tetragonal CuGaGeS$_4$ in I$\bar{4}$ by AFQMC on cohesion (with the RPA's size correction) => atomisation energy per atom calculated with AFQMC 3.86 eV atom⁻¹, relative correlation contribution to the cohesive energy 46 %